| crystal | space group | method | atomic volume [A^3/atom] |
|---|---|---|---|
| RbCa$_2$Mo$_2$O$_8$(OH)·H$_2$O | No. 8 | HSE06 hybrid DFT | 14.8 |
| BaPbO$_2$ | No. 15 | r2SCAN meta-GGA | 20.0 |
| SrTh$_4$(AsO$_4$)$_6$ | No. 1 | r2SCAN meta-GGA | 15.0 |
| Fe$_3$Pd$_4$ | No. 12 | r2SCAN meta-GGA | 13.9 |
| Pb$_3$Pt$_2$Sn$_5$O$_{20}$ | No. 65 | HSEsol | 12.0 |
| Rh$_{3}$ErSi$_{2}$ | Imma | r2SCAN meta-GGA | 15.6 |
| AuGa$_3$As$_2$Te$_2$ | No. 115 | r2SCAN meta-GGA | 26.3 |
| Ca$_4$Cu$_3$Ga | No. 38 | DFT (PBEsol) | 23.5 |